DFT results

monoclinic Cl4Mn [C2/c], neutral Cl self-interstitial, 30-atom cell
functional: DFT (r2SCAN)
net spin magnetization integrated over the cell: 19 Bohr magnetons
maximum atom-resolved spin moment: 3.637 Bohr magnetons

triclinic AgO3V [P1], Hg dopant on an Ag site (site 2 of 4), 1 in 8
functional: vdW-DF-cx
net spin magnetization integrated over the cell: 0.993 Bohr magnetons
maximum atom-resolved spin moment: 0.284 Bohr magnetons

tetragonal Cl4MoO [I4], N dopant on an O site, 1 in 4
functional: rVV10
net spin magnetization integrated over the cell: 1 Bohr magnetons
maximum atom-resolved spin moment: 0.160 Bohr magnetons

Cs4HgP2 [R-3m], neutral Hg-on-P antisite, 28-atom cell
functional: r2SCAN+rVV10
net spin magnetization integrated over the cell: 1 Bohr magnetons
maximum atom-resolved spin moment: 0.073 Bohr magnetons

SrSiO3 [Pm-3m], Ta substituting for Sr, 1 in 7
functional: DFT (r2SCAN)
remark: doubtful: the moment doesn't fit the electron count, so bands are partly filled on this k-mesh
net spin magnetization integrated over the cell: 1.835 Bohr magnetons
maximum atom-resolved spin moment: 1.279 Bohr magnetons

Ga4Al3As7 [P1], Pb substituting for Al (site 2 of 2), 1 in 6
functional: DFT (r2SCAN)
remark: doubtful: the moment doesn't fit the electron count, so bands are partly filled on this k-mesh
net spin magnetization integrated over the cell: 0.824 Bohr magnetons
maximum atom-resolved spin moment: 0.096 Bohr magnetons

orthorhombic BaLaNO [Pmc2_1], neutral N self-interstitial, 32-atom cell
functional: PBEsol+D3(BJ)
net spin magnetization integrated over the cell: 1 Bohr magnetons
maximum atom-resolved spin moment: 0.311 Bohr magnetons

tetragonal AgAl2LiSe4 [I-4], Sn dopant on an Al site (site 2 of 2), 1 in 8
functional: DFT (PBEsol)
remark: doubtful
net spin magnetization integrated over the cell: 0.096 Bohr magnetons
maximum atom-resolved spin moment: 0.016 Bohr magnetons

orthorhombic MgSiN2 [Pna21], Mn substituting for Mg, 1 in 8
functional: TPSS
net spin magnetization integrated over the cell: 5 Bohr magnetons
maximum atom-resolved spin moment: 4.223 Bohr magnetons

stannite Cu2GeHgS4 [I-42m], Nb dopant on a Hg site, 1 in 5
functional: DFT (PBEsol)
remark: doubtful: the moment doesn't fit the electron count, so bands are partly filled on this k-mesh
net spin magnetization integrated over the cell: 0.635 Bohr magnetons
maximum atom-resolved spin moment: 0.264 Bohr magnetons

rhombohedral C4CuK3N4 [R3c], neutral C vacancy (3-fold site), 48-atom cell
functional: DFT (PBEsol)
net spin magnetization integrated over the cell: 2 Bohr magnetons
maximum atom-resolved spin moment: 1.141 Bohr magnetons

triclinic F6HSnTl [P1], In dopant on a Sn site, 1 in 4
functional: DFT (PBEsol)
net spin magnetization integrated over the cell: 1 Bohr magnetons
maximum atom-resolved spin moment: 0.264 Bohr magnetons

ferroelectric LiTaO3 [R3c], Ga substituting for Li, 1 in 8
functional: DFT (r2SCAN)
remark: doubtful: the moment doesn't fit the electron count, so bands are partly filled on this k-mesh
net spin magnetization integrated over the cell: 0.741 Bohr magnetons
maximum atom-resolved spin moment: 0.067 Bohr magnetons

RhS3Sb, Ni dopant on a Rh site in a sheet, 1 in 8
functional: optB86b-vdW
remark: doubtful: the moment doesn't fit the electron count, so bands are partly filled on this k-mesh
net spin magnetization integrated over the cell: 1.5 Bohr magnetons
maximum atom-resolved spin moment: 1.016 Bohr magnetons

trigonal GaIn5Se5Te [P3m1], neutral In vacancy (site 1 of 5), 36-atom cell
functional: r2SCAN+D3(BJ)
remark: doubtful: the moment doesn't fit the electron count, so bands are partly filled on this k-mesh
net spin magnetization integrated over the cell: 0.750 Bohr magnetons
maximum atom-resolved spin moment: 0.104 Bohr magnetons

orthorhombic Br4Na2Sn [Cmmm], neutral Br vacancy (4-fold site), 28-atom cell
functional: DFT (PBEsol)
net spin magnetization integrated over the cell: 1 Bohr magnetons
maximum atom-resolved spin moment: 0.176 Bohr magnetons

monoclinic As3GaIn5P3 [Pm], Mg dopant on an In site (site 2 of 5), 1 in 10
functional: r2SCAN+rVV10
remark: doubtful
net spin magnetization integrated over the cell: 0.333 Bohr magnetons
maximum atom-resolved spin moment: 0.050 Bohr magnetons

rhombohedral Ag3CuF8 [R-3m], Au dopant on a Cu site, 1 in 4
functional: r2SCAN+rVV10
net spin magnetization integrated over the cell: 0.000 Bohr magnetons
maximum atom-resolved spin moment: 1.089 Bohr magnetons

CePdAl3 [I4mm], neutral Al-on-Ce antisite, 25-atom cell
functional: DFT (PBEsol)
remark: doubtful
net spin magnetization integrated over the cell: 1.072 Bohr magnetons

orthorhombic ordered PbS0.75Te0.25 [Cmmm], As dopant on a S site (site 2 of 2), 1 in 12
functional: DFT (PBEsol)
remark: doubtful
net spin magnetization integrated over the cell: 0.200 Bohr magnetons
maximum atom-resolved spin moment: 0.037 Bohr magnetons

trigonal C4Si3Ti [P3m1], vanadium dopant on a Ti site (site 1 of 2), 12.5% V
functional: DFT (PBEsol)
net spin magnetization integrated over the cell: 1 Bohr magnetons
maximum atom-resolved spin moment: 0.217 Bohr magnetons

stannite-type Ag2S4SnZn, Cr dopant on an Ag site, 10% Cr
functional: DFT (PBEsol)
remark: doubtful: the moment doesn't fit the electron count, so bands are partly filled on this k-mesh
net spin magnetization integrated over the cell: 4.75 Bohr magnetons
maximum atom-resolved spin moment: 3.408 Bohr magnetons

monoclinic CuO2Rb [C2/c], Ba dopant on a Rb site, 1 in 8
functional: DFT (LDA)
remark: doubtful: the moment doesn't fit the electron count, so bands are partly filled on this k-mesh
net spin magnetization integrated over the cell: 0.810 Bohr magnetons
maximum atom-resolved spin moment: 0.152 Bohr magnetons

orthorhombic BaLa2Te4 [Cmcm], As dopant on a Te site (next to 2 Ba and 2 La), 1 in 16
functional: DFT (r2SCAN)
net spin magnetization integrated over the cell: 1 Bohr magnetons
maximum atom-resolved spin moment: 0.571 Bohr magnetons